Calculated properties

PBEsol gives Sn3NO4F3 (space group No. 146) a static dielectric constant of 15.
GLLB-SC predicts that SnZn3SSe3 (space group No. 25) has a hole effective mass mh* harmonically averaged over directions of 0.863 m_0.
r2SCAN gives In2Al5As7 (space group No. 160) (with the lattice vectors of In2Al5P7) an average nearest-neighbor distance of 2.394 Å and an average distance from the As site to its 4 nearest neighbors of 2.427 Å.
r2SCAN+rVV10 gives CaYAgIn (space group No. 216) a volume per atom of 25 Å^3/atom.
PBEsol gives K3Ta2NbO9 (space group No. 164) a K0 of 199 GPa.
MACE-MPA-0 (machine-learned potential) predicts that AgInI4 (space group I-4) (remark: without LO-TO splitting) has a top zone-centre optical mode of 163 1/cm.
AM05 gives CaBiS2Cl (space group No. 12) a volume per atom of 26 Å^3/atom.
Measurements on CdGeP2 (I-42d) find a thermal conductivity of 11 W/(m K) (chalcopyrite, 300 K), a thermal conductivity of 11 W/(m K) (298 K) and a thermal conductivity of 0.11 W/(cm K) (polycrystal, 298.2 K, n-type, stoichiometric). PET-OMat-S (machine-learned potential) gives chalcopyrite CdGeP2 (space group I-42d) a mean κ_lat (T = 300 K) of 12.29 W/(m K), a phonon thermal conductivity κph in the plane normal to c at 300 K of 12.42 W/(m K), a c-axis lattice thermal conductivity at 300 K of 12.03 W/(m K) and a lattice thermal conductivity (κxx + κyy + κzz)/3 at 300 K with one isotope per element of 12.77 W/(m K).